Q: What does GGA-PBE give for B5N2Sb3 (space group Imm2, #44)?
A: The energy of formation is 0.52 eV/atom.

Task: estimate the revTPSS result for SrCaPb2S6 (space group I-42m) (remark: doubtful: it includes the strain energy of another functional's geometry).
Answer: energy of formation -0.86 eV/atom

Task: estimate the TPSS result for MnPbS2 (space group C2/m) (remark: doubtful: it includes the strain energy of another functional's geometry).
Answer: energy of formation -0.54 eV/atom

Task: estimate the GGA-PBEsol result for Ba5As3H (space group P6_3/mcm, #193).
Answer: energy of formation -1.01 eV/atom

Task: estimate the GGA-PBE result for Ru2Cu3Al5 (space group P4/mmm, #123).
Answer: energy of formation -0.42 eV/atom

Task: estimate the GGA-PBEsol result for ZrGe2O6 (space group C222, #21).
Answer: energy of formation -2.18 eV/atom

Task: estimate the DFT-LDA result for SnSi2Ge3 (space group I-4m2, #119) (remark: doubtful: it includes the strain energy of another functional's geometry).
Answer: energy of formation 0.06 eV/atom

Task: estimate the DFT-LDA result for L10 NiPd.
Answer: energy of formation 0.05 eV/atom

Q: What does MACE-MPA-0 (machine-learned potential) give for CaLaTi2O6 (space group Fm-3m, #225)?
A: The energy of formation is -3.31 eV/atom.

Q: What does SevenNet-l3i5 (machine-learned potential) give for Sr2TiPbO6 (space group Amm2, #38)?
A: The energy of formation is -2.37 eV/atom.

Q: What does GGA-PBEsol give for WTiO4 (space group Cmmm, #65)?
A: The energy of formation is -2.50 eV/atom.

Task: estimate the r2SCAN meta-GGA result for PbTiO2Te (space group I4mm, #107) (remark: doubtful: it includes the strain energy of another functional's geometry).
Answer: energy of formation -1.68 eV/atom